Calculated properties

Calculations on a C atom (bonded to F, and to N and 2 Ti of the surface) of intact adsorbed CF on bare TiN(100) surface (surface coverage 0.86 nm⁻²) with r²SCAN+rVV10 (remark: at best metastable, as a reacted form is lower) yield a bond length C-F of 1.43 Å, a bond length C-N (to the surface) of 1.38 Å, a bond length C-Ti (to the surface) of 2.18 Å and a height above the adsorbate-free surface's top heavy atom of 1.2 Å.